- Ru2Co3Ni (P3m1): HSEsol (remark: doubtful: the cells may be in different spin or electronic states, so their differences needn't come from the stated change) net spin moment 1.13 μB per atom
- ZrNi2Si (P63/mmc), (10-10) surface, 6.8 Å film: HSE06 average DOS within approximately ±0.2 eV of the Fermi level 0.462 states/eV per atom
- Mg3Y3Cu2Ga (P-62m), (10-10) slab, 6.4 Å thick film: HSE06 (remark: doubtful: it includes the strain energy of another functional's geometry) surface formation energy 1.25 J/m^2
- scheelite HfGeO4, Mn_Ge defect, 1 of 4 replaced: WC M_tot per cell 3 Bohr magnetons, largest atomic spin magnetic moment 2.624 Bohr magnetons
- Hf4InGaN2 (P-6m2): PET-MAD-S 1.6 (machine-learned potential) ΔH_f -1.18 eV atom⁻¹
- NbRh (P4/mmm), V substituting for Nb, 1 in 16: r2SCAN average DOS within approximately ±0.4 eV of the Fermi level 0.815 states/eV per atom
- Ir2CuZn5 (I4/mmm), In_Zn defect (next to 2 Cu, 4 Ir and 6 Zn), 1 of 20 replaced: WC average DOS within approximately ±0.4 eV of the Fermi level 0.372 states/eV per atom
- Ba3SrO3 (R3m): r2SCAN directionally averaged hole effective mass (harmonic mean) 0.789 mₑ, G_Hill 10.77 GPa, aggregate Young's modulus Y (VRH) 29.42 GPa, energy relative to the composition-weighted average of Ba4O3 and Sr4O3 in their P-43m forms 6.840 meV per atom, ν_H 0.366, polycrystalline longitudinal elastic wave velocity v_l 3.456 km/s
- InGa2AlO6 (R-3), (11-20) slab, 7.8 Å thick film: PBEsol E_vac − E_CBM 5.18 eV
- TaCo4Ag (F-43m), neutral Vac_Ta defect, 24-site supercell: r2SCAN average DOS within approximately ±0.4 eV of the Fermi level 0.926 states/eV per atom, near-E_F spin polarization -51.84 %, M_tot per cell 25.6 Bohr magnetons, largest atomic spin magnetic moment 1.860 Bohr magnetons
- Ca4MgTe4S (Immm): r2SCAN (remark: doubtful: the cell and its end members may not have kept one structure) energy relative to the composition-weighted average of Ca4MgS5 and Ca4MgTe5 in their Immm forms 33.60 meV per atom
- CeOBiS2 (P4/nmm), (100) slab, 8.1 Å thick film: PBEsol surface formation energy 0.59 J/m^2
- Sr2Ca2Bi2S (I4/mmm), (100) slab, 7.8 Å thick film: r2SCAN calculated VBM–CBM gap 0.00 eV
- Cr2GaC MAX phase, Zr_Ga defect, 25% Zr substitution: r²SCAN+rVV10 average DOS within approximately ±0.4 eV of the Fermi level 0.811 states/eV per atom
- LiSr2AgO4 (P4/mmm), neutral Vac_O defect, 32-site supercell: r2SCAN average outward movement of the atoms coordinating the defect site -0.001 angstrom, largest host-atom relaxation distance 0.161 angstrom
- Ga2Al5N7 (R3m), C_N defect (site 1 of 7), 14.3% C substitution: MGGAC (remark: doubtful: the moment doesn't fit the electron count, so bands are partly filled on this k-mesh) calculated largest spacing between adjacent energy levels near the Fermi level 1.201 eV, calculated ε(lowest unoccupied) − ε(highest occupied) 0.000 eV
- Sc5Fe (P-1): PBEsol Debye temperature from elastic constants 364.0 K
- K2NaLiTe2 (P-4m2): HSE06 calculated largest spacing between adjacent energy levels near the Fermi level 3.037 eV, calculated ε(lowest unoccupied) − ε(highest occupied) 3.037 eV
- Ti3PdPt2In3 (P-6): PBEsol calculated VBM–CBM gap 0.00 eV
- La2S3 (C2/m), Bi_S defect (site 2 of 2), 16.7% Bi substitution: LDA M_tot per cell 1 Bohr magnetons, largest atomic spin magnetic moment 0.730 Bohr magnetons
- RhCu5 (R32), (10-10) slab, 3.8 Å thick film: HSE12 average DOS within approximately ±0.2 eV of the Fermi level 0.288 states/eV per atom
- Y2CdGe2 (P4/mbm), Ga_Cd defect, 1 of 6 replaced: PBEsol energy of substitution 0.03 eV
- MgSnF6 (R-3), (11-20) surface, 5.3 Å film: HSE06 (remark: doubtful: the cells may differ in a second way, such as a distortion that only some of them made, so their differences needn't come from the stated change) ionisation energy 11.54 eV
- Au3Cu (Pm-3m), Hf_Cu defect, 1 of 8 replaced: vdW-DF3-opt1 average DOS within approximately ±0.4 eV of the Fermi level 0.368 states/eV per atom
- CaAu6Zn6 (P6/mmm), neutral N interstitial, 39-atom cell, from the pure elements: PBEsol (remark: doubtful) formation energy 2.11 eV
- UO2F2, Se_F defect in a sheet, 1 of 14 replaced: BEEF-vdW (remark: doubtful: it includes the strain energy of another functional's geometry) energy of substitution 5.73 eV
- Ta4RhCo (P4/mcc), Cu_Co defect, 1 of 4 replaced: LDA (remark: doubtful: it includes the strain energy of another functional's geometry) energy of substitution 1.27 eV
- BaAg3Te3 (R-3), I substituting for Te, 1 in 12: HISS average DOS within approximately ±0.4 eV of the Fermi level 0.428 states/eV per atom
- Pa3P4 (I-43d), neutral Vac_P defect, 28-site supercell: HSE06 average DOS within approximately ±0.4 eV of the Fermi level 0.877 states/eV per atom
- In5Se (Cm), (010) slab, 7.7 Å thick film: SOGGA (remark: doubtful: the cells may differ in a second way, such as a distortion that only some of them made, so their differences needn't come from the stated change) work function 4.03 eV
- Ba2Sr2Ge2AsSe7 (P1), middle pair: r2SCAN (remark: doubtful: the reference from which the result counts may be unsound) defect–defect interaction energy (negative if attractive) -0.539 eV
- D022 MoNi3, neutral Mo_Ni defect (site 1 of 2), supercell of 36 atoms, under molybdenum-rich conditions: r²SCAN+rVV10 formation energy 0.81 eV